Computed values

crystal; method; remark; result
a-Te-Sb (22 at.% Sb, balance Te); r2SCAN+rVV10; a learned potential made the glass; ρ 5.90 g/cm3
Fe-B-Cr metallic glass (17 at.% B and 10 at.% Cr, balance Fe); r2SCAN meta-GGA; a learned potential made the glass; ρ 7.26 g/cm3
a-Ge-Se-Ga (31 at.% Se and 30 at.% Ga, balance Ge); r2SCAN+rVV10; a learned potential made the glass; "ρ 5.056 g/cm3; modulus of elasticity in tension 64.233 GPa; mean coordination number 3.660; mean bond distance 2.476 Å; ΔE_f -0.203 eV per atom"
a-Hf-Ti-O (cation ratio Hf:Ti = 86:14); r2SCAN+rVV10; a learned potential made the glass; "ρ 8.900 g/cm3; modulus of elasticity in tension 159.741 GPa; avg. CN of cations 6.390; mean bond distance 2.086 Å; ΔE_f -3.682 eV per atom"
a-Se-Sb-Ge (22 at.% Sb and 10 at.% Ge, balance Se); a learned potential; -; "ρ 4.743 g/cm3; number density n 32.552 atoms/nm³"
Co-Ti-B metallic glass (15 at.% Ti and 14 at.% B, balance Co); r2SCAN meta-GGA; a learned potential made the glass; "ρ 7.756 g/cm3; mean coordination number 12.215; mean bond distance 2.489 Å; ΔE_f -0.065 eV per atom"
Mo-Si-B metallic glass (28 at.% Si and 8 at.% B, balance Mo); r2SCAN meta-GGA; a learned potential made the glass; "ρ 8.122 g/cm3; mean coordination number 11.98; mean bond distance 2.741 Å; ΔE_f -0.074 eV per atom"
amorphous In16Ge6Te61Se17; r2SCAN+rVV10; a learned potential made the glass; "ρ 5.572 g/cm3; modulus of elasticity in tension 22.022 GPa; mean coordination number 2.873; mean bond distance 2.759 Å; ΔE_f -0.137 eV per atom"